DFT results

Formula  Space group  Case  Theory  Remark  Result
calcium nitride  C2/m  -  r2SCAN  -  rms displacement at 298 K (Ca, a) 0.102 Å; rms displacement at 298 K (Ca, b) 0.098 Å; rms displacement at 298 K (Ca, c) 0.093 Å; rms displacement at 298 K (N, a) 0.105 Å; rms displacement at 298 K (N, b) 0.094 Å; rms displacement at 298 K (N, c) 0.099 Å
Hf1 Nd2 S5  Pnma  -  r2SCAN  -  highest phonon frequency 348 cm-1; highest longitudinal phonon frequency at gamma 348 cm-1; mean phonon frequency 196 cm-1; Debye temperature of the mean phonon frequency 376 K; widest phonon gap 0 cm-1; zero point energy 36.5 meV/atom
double perovskite Ba2YSbO6  Fm-3m  holes  r2SCAN+SOC  -  Seebeck coefficient at 600 K (doping 1e+18 per cm³) 816 μV/K; Seebeck coefficient at 600 K (doping 1e+19 per cm³) 618 μV/K; Seebeck coefficient at 600 K (doping 1e+20 per cm³) 419 μV/K; Seebeck coefficient at 600 K (doping 1e+21 per cm³) 222 μV/K
In1 La1 O6 Te1  P-31c  evaluated at temperature T = 300 K  r2SCAN  -  lattice thermal conductivity 5.8 W/(m K); isotopically pure lattice thermal conductivity 5.8 W/(m K); lattice thermal conductivity in 100 nm grains 4.0 W/(m K); lattice thermal diffusivity 2.6 mm²/s; isochoric heat capacity 2.20 MJ/(m³ K); heat capacity weighted anharmonic linewidth percent of frequency 1.4
Cs1 Ga1 H1 O10 P3  C2  -  r2SCAN  -  powder d 0.34 pm/V; largest d with pump and harmonic polarised alike 0.57 pm/V; Miller ratio 0.122 pm/V
Ba2 O8 Sn3  C2/m  evaluated at temperature T = 300 K  r2SCAN  -  median free path (heat carriers) 62 nm; median speed (heat carriers) 2.6 km/s; median lifetime (heat carriers) 20 ps
liberite (lithium beryllium silicate)  -  -  r2SCAN  -  strongest infrared line 895 cm-1; strongest infrared line's intensity 663 km/mol; total infrared intensity 5331 km/mol; highest polar longitudinal frequency 1068 cm-1
InGeWO6  P42nm  -  r2SCAN+U  -  rms displacement along one axis at 298 K (In) 0.060 Å; rms displacement along one axis at 298 K (Ge) 0.055 Å; rms displacement along one axis at 298 K (W) 0.050 Å; rms displacement along one axis at 298 K (O) 0.069 Å
Ba2 Cu1 O4 Sc1  P4/mmm  -  r2SCAN  -  rms displacement at 298 K (Ba, c) 0.081 Å; rms displacement at 298 K (Ba, perpendicular to c) 0.092 Å; rms displacement at 298 K (Cu, c) 0.071 Å; rms displacement at 298 K (Cu, perpendicular to c) 0.103 Å; rms displacement at 298 K (Sc, c) 0.092 Å; rms displacement at 298 K (Sc, perpendicular to c) 0.064 Å
MgCdS2  R3m  -  r2SCAN  -  strongest infrared line 325 cm-1; strongest infrared line's intensity 489 km/mol; total infrared intensity 1317 km/mol; highest polar longitudinal frequency 395 cm-1
Li2HfO3  C2/c  -  r2SCAN  -  nearest neighbours (Li–O) 2.03 Å; nearest neighbours (Hf–O) 2.06 Å
Fe1 La3 O6  Cmc21  -  r2SCAN+U  -  mean on site force constant (La) 195 N/m; mean on site force constant (Fe) 327 N/m; mean on site force constant (O) 142 N/m
stannite CFTS  -  -  r2SCAN  -  rms displacement along one axis at 298 K (Cu) 0.124 Å; rms displacement along one axis at 298 K (Fe) 0.101 Å; rms displacement along one axis at 298 K (Sn) 0.095 Å; rms displacement along one axis at 298 K (S) 0.097 Å
Ba3 H12 Ir2  P-3m1  holes  HSE06+SOC  The holes are so heavy that they may hop rather than move in bands, which the calculation assumes  Seebeck coefficient at 900 K (doping 1e+18 per cm³) 849 μV/K; Seebeck coefficient at 900 K (doping 1e+19 per cm³) 651 μV/K; Seebeck coefficient at 900 K (doping 1e+20 per cm³) 452 μV/K; Seebeck coefficient at 900 K (doping 1e+21 per cm³) 251 μV/K
Cd1 Mg1 Se2  Cm  -  r2SCAN+rVV10 and r2SCAN  -  elastic constant (C44) 14.3 GPa; elastic constant (C55) 17.5 GPa; elastic constant (C66) 13.5 GPa; elastic constant (C15) 5.0 GPa; elastic constant (C25) -2.4 GPa; elastic constant (C35) -1.1 GPa
Cr1 Na1 Se2  R-3m  evaluated at temperature T = 300 K  r2SCAN  -  median speed (heat carriers along the best direction) 1.8 km/s; median lifetime (heat carriers along the best direction) 9.1 ps
B4 Ba1 Se7  Pmn21  evaluated at temperature T = 300 K  r2SCAN  -  lattice thermal conductivity within one 100 nm grain (a) 1.6 W/(m K); lattice thermal conductivity within one 100 nm grain (b) 2.6 W/(m K); lattice thermal conductivity within one 100 nm grain (c) 2.9 W/(m K)
Ba2 O7 Si2 Zn1  C2/c  evaluated at temperature T = 600 K  r2SCAN  -  median free path (heat carriers) 17 nm; median speed (heat carriers) 2.6 km/s; median lifetime (heat carriers) 5.1 ps
B2 Cr3  P4/mbm  -  r2SCAN  -  vibrational free energy (50 K) 75 meV/atom; vibrational free energy (100 K) 74 meV/atom; vibrational free energy (200 K) 69 meV/atom; vibrational free energy (298 K) 57 meV/atom; vibrational free energy (600 K) -14 meV/atom; vibrational free energy (1000 K) -163 meV/atom
cesium lead carbonate fluoride  P-6m2  -  r2SCAN  -  energy above hull 0.0 meV/atom; cohesive energy 4.86 eV/atom; density 5.50 g/cm³; formation energy with spin-orbit coupling -1.877 eV/atom
P2 S6 Sc1  R3  -  r2SCAN+rVV10  -  mean phonon frequency (Sc) 200 cm-1; mean phonon frequency (P) 356 cm-1; mean phonon frequency (S) 232 cm-1
nickel monophosphide  Pbca  -  HSE06+SOC  -  undoped conductivity over relaxation time (c, 300 K) 130 ×10¹⁸ per Ω m s; undoped conductivity over relaxation time (c, 600 K) 120 ×10¹⁸ per Ω m s; undoped conductivity over relaxation time (c, 900 K) 120 ×10¹⁸ per Ω m s
Ba3 O9 Ta2 V1  P-3m1  evaluated at temperature T = 600 K  r2SCAN+U  -  median free path (heat carriers) 17 nm; median speed (heat carriers) 2.8 km/s; median lifetime (heat carriers) 5.6 ps
sodium orthoborate  P21/c  holes  HSE06+SOC  The holes are so heavy that they may hop rather than move in bands, which the calculation assumes  Seebeck coefficient at 300 K (doping 1e+18 per cm³) 761 μV/K; Seebeck coefficient at 300 K (doping 1e+19 per cm³) 562 μV/K; Seebeck coefficient at 300 K (doping 1e+20 per cm³) 365 μV/K; Seebeck coefficient at 300 K (doping 1e+21 per cm³) 173 μV/K
B1 Cu1 Se2  C2/m  free carriers (electrons)  r2SCAN+SOC  The undoped crystal's own electrons and holes change the coefficient by 10 μV/K or more up to 10²¹ per cm³ at 300 K, up to 10²¹ at 600 K and up to 10²¹ at 900 K, and the second set's often at heavier doping and lower temperature too. Those values, of which some even have their sign reversed, hang on the overlap, and on giving electrons and holes the same relaxation time. r2SCAN can close a real gap  Seebeck coefficient at 600 K (doping 1e+18 per cm³) 15 μV/K; Seebeck coefficient at 600 K (doping 1e+19 per cm³) 15 μV/K; Seebeck coefficient at 600 K (doping 1e+20 per cm³) 13 μV/K; Seebeck coefficient at 600 K (doping 1e+21 per cm³) -13 μV/K
Ba1 Mo1 O6 Sb1  P312  -  r2SCAN+U  -  mean on site force constant (Ba) 69 N/m; mean on site force constant (Mo) 552 N/m; mean on site force constant (Sb) 577 N/m; mean on site force constant (O) 214 N/m
Al1 Ba1 O5 Ta1  C2/c  -  r2SCAN  -  electronic permittivity 3.79; ionic permittivity 15.3; refractive index 1.95; birefringence 0.063; reflectance below the gap 0.103; electronic polarisability 13.0 Å³ per formula unit
tantalum pentoxide  Cm  -  r2SCAN  -  elastic constant (C44) 69.7 GPa; elastic constant (C55) 85.1 GPa; elastic constant (C66) 63.3 GPa; elastic constant (C15) -28.8 GPa; elastic constant (C25) 20.7 GPa; elastic constant (C35) -37.6 GPa
Al1 Ga1 S4 Zn1  I-4  -  r2SCAN  -  rms displacement at 298 K (S, c) 0.093 Å; rms displacement at 298 K (S, perpendicular to c) 0.093 Å
Be1 Cu2 Sn1 Te4  I-4  -  r2SCAN and r2SCAN+rVV10  -  static permittivity 14.7
Cs1 S3 Sn1  P-1  -  r2SCAN and r2SCAN+rVV10  -  static permittivity 8.6
LiMnO4·3H2O  P63mc  free carriers (electrons)  r2SCAN+SOC  The electrons are so heavy that they may hop rather than move in bands, which the calculation assumes  highest power factor over relaxation time (300 K) 10 ×10¹⁰ W/(m K² s); highest power factor over relaxation time (600 K) 9.3 ×10¹⁰ W/(m K² s); highest power factor over relaxation time (900 K) 7.6 ×10¹⁰ W/(m K² s)